| compound | case | method | average number of bonds between adsorbate and surface, Nb [per molecule] | O(molecule)–Ti(surface) bond length [angstrom] |
|---|---|---|---|---|
| bare TiN(100) | ordered monolayer of C6H6O (R-OH → RO* + ½ H2, R = phenyl), 3.74 molecules per nm², 1 per cell | rev-vdW-DF2 | 1 | 1.88 |